Calculated properties

Within r2SCAN, CoZrSc (Cm, No. 8) is found to have an elastic constant (C46) of 0.0 GPa.